Computed values

With DFT-HSE06, we obtain for CdIn2Te4 (I4/m) a formation energy per atom of -0.4 eV/atom. Calculations on Y6P3TeS2 (C2/m) (+3.38% shear strain between [100] and [010]) with DFT-PBEsol yield a lowest optical-branch frequency at the BZ center (negative for an imaginary mode) of 93.41 cm^-1.